First-principles data

We ran PBE+D3(BJ) on klockmannite CuSe (P63/mmc) and found that its density of electronic states g(E) within roughly 0.4 eV on either side of the Fermi level is 0.332 states/eV per atom.
We ran HSE06 hybrid DFT on Ge₂ZrTiO₆ (Pmm2, no. 25) and found that its computed bandgap is 2.45 eV.
When RuSr₂O₂S₂ (Imm2, no. 44) (-1% isotropic strain within the (001) plane) is calculated with DFT (PBEsol), the strain energy is 2.770 meV per atom and the average of the two in-plane principal stresses (tension taken as positive) is -2.404 GPa.
When Ca₆SiGeO₂ (Imm2, no. 44) is calculated with r2SCAN meta-GGA (remark: doubtful: it includes the strain energy of another functional's geometry), the heat of formation is -1.67 eV/atom.
We ran DFT (PBE) on MnPdPtNi (Pmmm) (at 4 GPa) and found that its cell length a is 3.683 Å, its lattice parameter b is 3.827 Å, its c-axis length is 3.860 Å, its density ρ is 12.67 g/cc, its ⟨dNN⟩ is 2.656 Å and its distance from platinum to the closest atom in its first coordination shell is 2.656 Å.
When MgScGe2 (Amm2) (+0.8% biaxial strain in the (001) plane) is calculated with PET-OMAD-S (machine-learned potential), the strain energy is 1.244 meV per atom and the average of the two in-plane principal stresses (tension taken as positive) is 1.294 GPa.
When a 2D slab of PbO is calculated with DFT (PBEsol), the electron affinity χ is 2.18 eV.
We ran revPBE on SnAu₃ (Pm3̄m, no. 221) and found that its density of electronic states g(E) within roughly 0.2 eV on either side of the Fermi level is 0.358 states/eV per atom.
We ran PBEsol0 on In₆SbAs₂P₃ (P31m, no. 157) (+2% isotropic strain within the (0001) plane) and found that its computed smallest valence-to-conduction band gap at the same k-point is 0.477 eV.
When PtCoRuSi₆ (P3m1, no. 156) is calculated with PET-OMat-S (machine-learned potential), the mean atomic volume is 14.8 Å³/atom.
We ran HSE06@PBE on HfSn3O8 (Pmmm) and found that its computed smallest valence-to-conduction band gap at the same k-point is 3.388 eV.
When AlSc₂N₃ (I4̄m2, no. 119) is calculated with r2SCAN meta-GGA, the hole effective mass mh* harmonically averaged over directions is 4.656 mₑ.
When Y3Mn8C6 (Fmmm) is calculated with DFT (PBE), the net magnetic moment μ is 0.00 Bohr magnetons per atom.
We ran DFT (PBE) on A15 Ta₃Si (uniaxially strained by +3% along [110], zero transverse strain) and found that its computed bandgap is 0.00 eV. Experiment gives unstrained Ta3Si (A15, Pm-3n) a band gap of 0 eV (a metal, no gap).
When Al₂Cu₅Pt (R3̄m, no. 166) (under 4 GPa pressure) is calculated with DFT (PBE), the mean atomic volume is 12.7 Å³/atom.
When InAlN₂ (R3̄m, no. 166) is calculated with PET-OMat-S (machine-learned potential), the heat of formation is -0.37 eV/atom.
When AlYN₂ (Pmmn, no. 59) is calculated with mBJ (remark: doubtful), the electron effective mass is 0.42 mₑ.
When YLaMgO₄ (I4mm, no. 107) is calculated with r2SCAN meta-GGA, the density ρ is 5.884 g/cc, the ⟨dNN⟩ is 2.072 Å, the cell length a is 3.829 Å, the c-axis length is 12.17 Å and the average first-shell bond length around the Y site is 2.226 Å.
We ran r2SCAN meta-GGA on NbTaSc₂O₈ (P1, no. 1) and found that its electron effective mass is 3.45 mₑ.
We ran DFT (PBE) on SbAlP₂ (P4̄m2, no. 115) and found that its density ρ is 3.456 g/cc, its ⟨dNN⟩ is 2.474 Å, its cell length a is 4.016 Å, its c-axis length is 6.276 Å and its average nearest-neighbor distance at the 4-coordinate Sb site is 2.725 Å.
When Ni3Sn2Sb2 (C2/m) (-1.5% uniaxial strain along [001]) is calculated with MACE-MPA-0 (machine-learned potential), the mean atomic volume is 18.4 Å³/atom.
When TaBiSn₂O₆ (Pmm2, no. 25) is calculated with DFT (PBE), the hole effective mass mh* harmonically averaged over directions is 1.368 mₑ.
We ran DFT (PBE) on PtCo₃Fe₂ (Cmmm, no. 65) (-3% biaxial strain in (001), no Poisson relaxation) and found that its computed bandgap is 0.00 eV.
When MoCr2Ge6 (C222) is calculated with HSE03 (remark: doubtful: the step to a band edge, which was taken from another method's bands, may not hold here), the computed smallest valence-to-conduction band gap at the same k-point is 0.837 eV.
We ran DFT (PBE) on Ni2GaAl2 (P3m1) (+3% shear strain between [11-20] and [0001]) and found that its density of electronic states g(E) within roughly 0.2 eV on either side of the Fermi level is 0.267 states/eV per atom, its strain energy is 2.743 meV per atom and its stress in shear is 2.197 GPa.
We ran MACE-MPA-0 (machine-learned potential) on Al₈Co₄Hf (I4/mmm, no. 139) and found that its mean atomic volume is 13.8 Å³/atom.
We ran DFT (PBEsol) on Sn₂FeNaO₆ (C2/c, no. 15) (+0.8% isotropic strain within the (001) plane) (remark: not the ground state; doubtful) and found that its hole effective mass mh* harmonically averaged over directions is 5.026 mₑ.
We ran r2SCAN meta-GGA on La2Zr2O7 (Fd-3m) (+3% uniaxial strain along [001]) and found that its density ρ is 5.938 g/cc, its ⟨dNN⟩ is 2.176 Å, its distance from oxygen to the closest atom in its first coordination shell is 2.101 Å, its first-shell O bond distance (max.) is 2.352 Å and its average Poisson strain is -0.826 %. When unstrained La2Zr2O7 (pyrochlore, Fd-3m) is measured, the density is 6 g/cm³ (theoretical density from XRD lattice parameter, X-ray diffraction).
When KAu3S2 (C2/m) (+0.75% uniaxial strain along [001]) is calculated with r2SCAN meta-GGA, the mean atomic volume is 26.3 Å³/atom.
We ran DFT (PBE) on ReMoS₂Se₂ (P6̄m2, no. 187) (remark: doubtful: it includes the strain energy of another functional's geometry) and found that its heat of formation is -0.45 eV/atom.
When Pb2ZrTiO6 (Imm2) is calculated with SevenNet-l3i5+D3(BJ) (machine-learned potential), the heat of formation is -2.42 eV/atom.
We ran PET-OMat-S (machine-learned potential) on a 2D slab of TaS₂ (isotropic in-plane strain of +4%) and found that its lowest optical phonon frequency at Γ (imaginary shown as negative) is 196.9 cm⁻¹.